DFT results

Crystal  Space group  Case  Method  Remark  Result  observed
GaS  P6_3/mmc  initial structure: wurtzite  GGA-PBEsol  doubtful  ρ 4.028 g/cm3; a 4.373 angstrom  GaS (hexagonal, P63/mmc): density = 3.75 g/cm³
V4W  R-3m  -  PET-OMat-S (machine-learned potential)  without LO-TO splitting  highest-frequency Γ mode without LO–TO splitting 242 1/cm  -
Mg2RhCuO6  R3  ε_[11-20] = +1%, uniaxial  r²SCAN  doubtful: the average over energy may be far from the value at the Fermi level itself, and can even change the other way  density of states N(E) averaged over approximately E_F ± 0.2 eV 0.556 states/eV per atom  -
Sr4CaZn  P4/mmm  biaxially strained by -2.4% in the (001) plane  optPBE-vdW  -  calculated E_gap 0.0 eV  -